Calculated properties

NbBiPb2O6 (Amm2, orthorhombic) by GGA-PBE -> volume 18.1 Å³ per atom